DFT results

bare Mo(110), inhibitor layer of p-toluidine (bound by toluidine → C7H8N* + ½ H2), 1.54 nm² cell, 0.7 molecules per nm² by r2SCAN+rVV10 -> projected vdW area of the molecules per unit surface area, overlaps counted once 0.30, maximum pinhole diameter 7.6 Å, mean molecular height above the surface, measured to the topmost atom 2.8 Å
a-HfO$_2$ (6.7 OH/nm²), inhibitor layer of (tert-butyl)(dimethylamino)dimethylsilane (bound by SiMe2(tBu)(NMe2) + H* → SiC6H15* + C2H7N), A = 1.19 nm², θ = 0.8 molecules nm⁻² by r2SCAN+rVV10 (remark: one patch of a glass that a learned potential made; this layer may not form) -> projected vdW area of the molecules per unit surface area, overlaps counted once 0.33, maximum pinhole diameter 8.2 Å, mean molecular height above the surface, measured to the topmost atom 4.9 Å
a-SiO$_2$ (4.1 OH/nm²), inhibitor layer of 1-hexyne (bound by BuCCH + H* → C6H11*), A = 1.45 nm², θ = 0.7 molecules nm⁻² by r2SCAN+rVV10 (remark: one patch of a glass that a learned potential made; the slab has a lower form; this layer may not form) -> projected vdW area of the molecules per unit surface area, overlaps counted once 0.26, maximum pinhole diameter 9.1 Å, mean molecular height above the surface, measured to the topmost atom 2.1 Å
clean W(110) surface, inhibitor layer of 1-hexene (bound by BuCHCH2 → C6H11* + ½ H2), A = 1.48 nm², θ = 0.7 molecules nm⁻² by r2SCAN+rVV10 -> projected vdW area of the molecules per unit surface area, overlaps counted once 0.24, maximum pinhole diameter 8.2 Å, mean molecular height above the surface, measured to the topmost atom 5.3 Å
clean Cu(100) surface, inhibitor layer of aniline (bound by aniline → C6H6N* + ½ H2), A = 1.01 nm², θ = 1.0 molecules nm⁻² by r2SCAN+rVV10 -> projected vdW area of the molecules per unit surface area, overlaps counted once 0.37, maximum pinhole diameter 7.1 Å, mean molecular height above the surface, measured to the topmost atom 3.0 Å
a-Al$_2$O$_3$ (7.2 OH/nm²), inhibitor layer of FC6H4NH2 (bound by FC6H4NH2 + OH* → C6H5NF* + H2O), A = 1.11 nm², θ = 0.9 molecules nm⁻² by r2SCAN+rVV10 (remark: one patch of a glass that a learned potential made; the slab has a lower form) -> projected vdW area of the molecules per unit surface area, overlaps counted once 0.36, maximum pinhole diameter 7.2 Å, mean molecular height above the surface, measured to the topmost atom 1.6 Å
bare (100) face of TiN, inhibitor layer of 3-hexyne (bound by hexyne → C6H9* + ½ H2), A = 1.78 nm², θ = 0.6 molecules nm⁻² by r2SCAN+rVV10 (remark: its electronic state is in doubt) -> projected vdW area of the molecules per unit surface area, overlaps counted once 0.19, maximum pinhole diameter 11.2 Å, mean molecular height above the surface, measured to the topmost atom 5.2 Å
amorphous Si$_3$N$_4$ with 4.3×10¹⁴ cm⁻² NH$_2$ and 4.3×10¹⁴ cm⁻² NH, inhibitor layer of 1,2,4-triazole (bound by triazole + NH2* → C2H2N3* + NH3), A = 1.16 nm², θ = 0.9 molecules nm⁻² by r2SCAN+rVV10 (remark: one patch of a glass that a learned potential made; the slab has a lower form; this layer may not form) -> projected vdW area of the molecules per unit surface area, overlaps counted once 0.16, maximum pinhole diameter 10.0 Å, mean molecular height above the surface, measured to the topmost atom 2.7 Å
clean Ru(0001) surface, inhibitor layer of methanesulfonic acid (bound by MeSO3H → CH3SO3* + ½ H2), A = 1.57 nm², θ = 0.6 molecules nm⁻² by r2SCAN+rVV10 -> projected vdW area of the molecules per unit surface area, overlaps counted once 0.13, maximum pinhole diameter 11.0 Å, mean molecular height above the surface, measured to the topmost atom 4.7 Å
amorphous WO$_3$ with an OH density of 4.1 nm⁻², as a model of native W oxide, inhibitor layer of 3-hexyne (bound by hexyne + H* → C6H11*), A = 1.46 nm², θ = 0.7 molecules nm⁻² by r2SCAN+rVV10 (remark: one patch of a glass that a learned potential made) -> projected vdW area of the molecules per unit surface area, overlaps counted once 0.25, maximum pinhole diameter 8.5 Å, mean molecular height above the surface, measured to the topmost atom 3.1 Å
clean Pt(111) surface, inhibitor layer of butanal (bound by butanal → C4H7O* + ½ H2), A = 1.67 nm², θ = 0.6 molecules nm⁻² by r2SCAN+rVV10 -> projected vdW area of the molecules per unit surface area, overlaps counted once 0.17, maximum pinhole diameter 10.3 Å, mean molecular height above the surface, measured to the topmost atom 4.3 Å
wurtzite CoO(0001) with 5.7 bridging OH per nm² (a model of cobalt's native oxide), inhibitor layer of 3-hexyne (bound by hexyne + H* → C6H11*), 1.40 nm² cell, 0.7 molecules per nm² by r2SCAN+rVV10 (remark: this layer may not form) -> projected vdW area of the molecules per unit surface area, overlaps counted once 0.27, maximum pinhole diameter 8.0 Å, mean molecular height above the surface, measured to the topmost atom 3.1 Å
clean C54-TiSi$_2$(001), inhibitor layer of ethanol (bound by EtOH → C2H5O* + H*), A = 1.57 nm², θ = 0.6 molecules nm⁻² by r2SCAN+rVV10 (remark: the slab has a lower form) -> projected vdW area of the molecules per unit surface area, overlaps counted once 0.14, maximum pinhole diameter 10.9 Å, mean molecular height above the surface, measured to the topmost atom 4.8 Å
disordered RuO$_2$ layer on Ru(0001), with 3.8 OH per nm² (a model of ruthenium's native oxide), inhibitor layer of bis(dimethylamino)dimethylsilane (bound by SiMe2(NMe2)2 + H* → SiC4H12N* + C2H7N), A = 1.57 nm², θ = 0.6 molecules nm⁻² by r2SCAN+rVV10 (remark: one patch of a glass that a learned potential made) -> projected vdW area of the molecules per unit surface area, overlaps counted once 0.27, maximum pinhole diameter 7.9 Å, mean molecular height above the surface, measured to the topmost atom 3.3 Å